{"compound": "CrAu8", "space_group": "I4/mmm", "method": "HSE06", "remark": "doubtful: it includes the strain energy of another functional's geometry", "formation energy [eV/atom]": -0.06}
{"compound": "Co3CuAl4", "space_group": "P4/mmm", "system": "neutral Al vacancy (13-fold site), 32-atom cell, from the pure elements", "method": "PBEsol", "formation energy [eV]": 2.54}
{"compound": "Bi2Te3-type In2Te3", "space_group": "R-3m", "system": "Ta substituting for In, 25% Ta", "method": "r²SCAN+rVV10", "density of states within about 0.4 eV of the Fermi level [states/eV per atom]": 0.477}
{"compound": "VO2(R)", "system": "(110) surface plane, 6.4 Å film", "method": "r²SCAN+D3(BJ)-ATM", "work function [eV]": 5.54, "lab value": "VO2 (P21/c): work function 4.81 eV"}
{"compound": "Cu1 Ti4 Zn1", "system": "(110) slab, about 10 Å thick, with Au for the outermost Cu", "method": "HSE06", "net magnetic moment [μB/atom]": 0.36}
{"compound": "NpTe", "space_group": "Fm-3m", "system": "(110) surface, 8.6 Å film", "method": "PBEsol", "work function [eV]": 3.32}
{"compound": "δ′-Ti2N", "system": "S_N, 1 in 10", "method": "r2SCAN", "substitution energy [eV]": 2.57}
{"compound": "B1 Pd2(001) slab", "space_group": "Pnnm", "system": "7.8 Å film", "method": "BEEF-vdW", "density of states within about 0.2 eV of the Fermi level [states/eV per atom]": 0.424}